Computed values

* hydroxylated hexagonal La2O3(0001), with 10.0 OH per nm², Zr atom (in C6H17N2OZr; bonded to 2 N and O, and to 2 O of the surface) of the adsorbed product of the step O-Zr(NEtMe)3* + H2O → O-Zr(NEtMe)2(OH)* + HNEtMe (earlier: Zr(NEtMe)4 binds at O-H and loses NEtMe as HNEtMe), coverage 0.83 per nm²: r2SCAN ΔSCF on r2SCAN+rVV10 geometries (remark: not checked against measurements; one of several forms of this termination; the surface is metastable, as it has a lower form; the product may have lower forms; a little less sure, as it converged slowly; less sure for a transition metal in a compound) core-level Zr 3d5/2 binding-energy shift (relative to Zr bonded to 4 N in gaseous Zr(NEtMe)4) -0.73 eV, final-state (screening) part of the Zr 3d5/2 shift (relative to Zr bonded to 4 N in gaseous Zr(NEtMe)4) -0.56 eV
* Li/Ta co-substituted wurtzite GaN with cation-site fractions of 4.17% Li and 4.17% Ta, stress-free, Ga$_{44}$Li$_{2}$Ta$_{2}$N$_{48}$ SQS supercell, one configuration, monodomain: HSE (remark: not checked against measurements) elastic constant C11 338 GPa, elastic constant C12 128 GPa, elastic constant C13 96 GPa, elastic constant C33 356 GPa, elastic constant C44 92 GPa
* MgF$_{2}$ surface with (110) orientation, reaction Mg* + en(g) → Mg(en)* (en = ethylenediamine) at a top Mg atom (originally bonded to 5 F), surface unit cell of 1.58 nm²: r2SCAN+rVV10 (remark: not checked against measurements) reaction energy of the ligand's uptake -2.66 eV
* SiCl$_{4}$ coadsorbed with a pre-existing C$_{6}$H$_{6}$ adlayer (1.7 per nm²) on Si-terminated C54-TiSi$_{2}$(111), 1.82 nm² surface supercell: RPBE//rev-vdW-DF2 (remark: the same calculation in rev-vdW-DF2 missed its lab check on clean surfaces; the clean surface's cell may differ in width) change in adsorption energy from the clean surface (positive if weaker) -0.05 eV
* uncovered (111) face of iridium, band of the skeletal bend at N bonded to two C, Ir and Ti (mixed with the skeletal bend at Ti bonded to three Ir and three N; the lower in wavenumber of 2 such; 2 modes per cell) at the reacting site after the step Ti(NMe2)4 → Ti(NMe2)3* + NMe2*, 1.0 nm² supercell: r2SCAN+rVV10 (remark: the product may have lower forms) share of the named motion in the band 46 %
* amorphous Ga-Zn oxide (Ga:Zn = 1:2), O atom (bonded to 2 Ga and 1 Zn at 1.88 to 1.94 Å), defect-free, quenched sample 4: LAK on r2SCAN geometries (remark: such values missed their lab check; a learned potential made the glass) quadrupole coupling C_Q of ¹⁷O 4.99 MHz
* complex of MoH(O)$_{2}$F with SiF(CH$_{3}$)$_{3}$ formed when MoO$_{2}$F$_{2}$ and SiH(CH$_{3}$)$_{3}$ exchange ligands in the gas phase, in the singlet electronic state: ωB97X-D3(BJ) Si-F distance (bond that the reaction forms) 1.66 Å, Si-F Mayer bond order (bond that the reaction forms) 0.83
* ZnTe (F$\bar{4}$3m), Mg substitutional on Zn, with 1 × 10²⁰ cm⁻³ of charge-neutral defects: r2SCAN + T-matrix and Boltzmann transport (remark: this method missed its lab check; the change in the bonds probably reaches beyond the atoms calculated) mean phonon-defect scattering rate from the force-constant change alone (0.5 THz) 0.020 ns⁻¹, mean phonon-defect scattering rate from the force-constant change alone (1 THz) 0.80 ns⁻¹, mean phonon-defect scattering rate from the force-constant change alone (1.5 THz) 15 ns⁻¹, mean phonon-defect scattering rate from the force-constant change alone (2 THz) 7.4 ns⁻¹
* bilayer MoSSe at the midpoint between AbA/BcB and AbA/CaC stacking (bottom layer Se-Mo-S, top layer S-Mo-Se, read upward), out-of-plane pressure of 1 GPa, stacking labeled bottom to top, anions in uppercase: optB86b-vdW (remark: not checked against measurements; sensitive to the choice of valence shells) energy (enthalpy) relative to AbA BcB stacking 23.21 meV per unit cell, interlayer spacing between the facing atomic planes 2.990 Å
* reconstructed amorphous Al$_{2}$O$_{3}$ with OH, then OH replaced by Br at 0.9 per nm², recoil ejection of Br from the surface, individual trajectory of bromine recoiling perpendicularly outward from 0.55 Å below the slab's highest atom, initial kinetic energy 6.992 eV, 1 Br–Al bond to the surface, 0 K, 1.11 nm² cell: r2SCAN molecular dynamics (remark: the fragment may still share charge with the slab where its flight was stopped; a learned potential made the glass) gain in potential energy (at 113.8 fs) 4.23 eV, gain in potential energy (at 134.8 fs) 4.38 eV
* BN (F-43m), Pd on B's site, in the growth that favours it most, with chemical potentials relative to the elements of 0 eV for Pd and -1.6 eV for B: r2SCAN with HSE06 band edges (remark: not converged with the cell's size; an unsure finite-size correction; not checked against measurements) formation energy with Fermi level at valence band top (charge +3) 8.41 eV, formation energy with Fermi level at valence band top (charge +2) 8.05 eV, formation energy with Fermi level at valence band top (charge -3) 24.30 eV
* isolated Au adatom at the B-type step (triangular microfacet) on Al(111): GGA-PBEsol energy at the step's foot relative to the terrace -0.908 eV